Simulation summary

formula; system; method; result
post-reactive complex for Rh(CH2CHCH2)3 + TiCl4 → Rh(CH2CHCH2)2Cl + Ti(CH2CHCH2)Cl3 (ligand exchange, gas phase); S = 0; ωB97X-D3(BJ); "entropy relative to the separated reactants at 298 K and 1 bar -171.1 J/(mol K); additional inter-reactant Rh–Cl bond distance 2.48 Å; Mayer bond order of the extra rhodium–chlorine bond connecting the two reactant fragments 0.42; q_Hirshfeld (first reactant fragment) 0.40 e"
post-reactive complex for GeH4 + AlI3 → GeH3I + AlHI2 (ligand exchange, gas phase); S = 0; ωB97X-D3(BJ); "entropy relative to the separated reactants at 298 K and 1 bar -122.5 J/(mol K); q_Hirshfeld (first reactant fragment) 0.07 e"
product complex of the gas-phase ligand exchange SiH2(CH2CH3)(N(CH3)2) + Zn(C2H5)2 → SiH(CH2CH3)2(N(CH3)2) + ZnH(C2H5); S = 0; ωB97X-D3(BJ); "entropy relative to the separated reactants at 298 K and 1 bar -203.6 J/(mol K); additional inter-reactant N–Zn bond distance 2.28 Å; Mayer bond order of the extra nitrogen–zinc bond connecting the two reactant fragments 0.21; q_Hirshfeld (first reactant fragment) 0.00 e"
intermediate of the gas-phase ligand exchange MgCp2 + AlH3 → MgHCp + AlH2Cp; spin singlet, original and newly formed bonds coexisting; ωB97X-D3(BJ); "entropy relative to the separated reactants at 298 K and 1 bar -134.8 J/(mol K); additional inter-reactant Mg–Al bond distance 3.12 Å; Mayer bond order of the extra magnesium–aluminum bond connecting the two reactant fragments 0.19; q_Hirshfeld (first reactant fragment) 0.19 e"
product complex of the gas-phase protolysis Rh(MeCp)(chd) + PH3 → Rh(PH2)(chd) + MeCpH; "singlet; MeCpH: 1-methylcyclopentadiene, chd: 1,3-cyclohexadiene"; ωB97X-D3(BJ); "entropy relative to the separated reactants at 298 K and 1 bar -174.6 J/(mol K); q_Hirshfeld (first reactant fragment) 0.20 e"
post-reactive complex for WBr5 + AlH(CH3)2 → WHBr4 + Al(CH3)2Br (ligand exchange, gas phase); calculated as a doublet; ωB97X-D3(BJ); "entropy relative to the separated reactants at 298 K and 1 bar -180.4 J/(mol K); additional inter-reactant Br–Al bond distance 2.45 Å; Mayer bond order of the extra bromine–aluminum bond connecting the two reactant fragments 0.58; q_Hirshfeld (first reactant fragment) 0.03 e; total spin population on the atoms of the first reactant 1.00"
the reactant complex of the gas-phase oxidative addition Ru(Me-amd)2(CO) + N2H4 → Ru(Me-amd)2(NH2)2(CO); "singlet; Me-amd: N,N'-dimethylacetamidinate"; ωB97X-D3(BJ); "entropy relative to the separated reactants at 298 K and 1 bar -182.7 J/(mol K); q_Hirshfeld (first reactant fragment) -0.17 e"
Nb(CH3)3Cl2···SiF2 reactant complex on the gas-phase insertion pathway to Nb(SiF2CH3)(CH3)2Cl2; S = 0; ωB97X-D3(BJ); "entropy relative to the separated reactants at 298 K and 1 bar -150.0 J/(mol K); additional inter-reactant Cl–Si bond distance 2.77 Å; Mayer bond order of the extra chlorine–silicon bond connecting the two reactant fragments 0.24; q_Hirshfeld (first reactant fragment) 0.10 e"
reactant complex of the gas-phase oxidative addition Ru(tmm)(CO)2 + Cl2 → Ru(tmm)Cl2(CO)2; "singlet; tmm: trimethylenemethane"; ωB97X-D3(BJ); "entropy relative to the separated reactants at 298 K and 1 bar -138.7 J/(mol K); q_Hirshfeld (first reactant fragment) -0.11 e"
an intermediate of the gas-phase ligand exchange SnCl2 + AlH(CH3)2 → SnHCl + Al(CH3)2Cl; singlet, with both the old and the new bonds; ωB97X-D3(BJ); "entropy relative to the separated reactants at 298 K and 1 bar -170.8 J/(mol K); additional inter-reactant Sn–Al bond distance 3.11 Å; Mayer bond order of the extra tin–aluminum bond connecting the two reactant fragments 0.18; q_Hirshfeld (first reactant fragment) 0.04 e"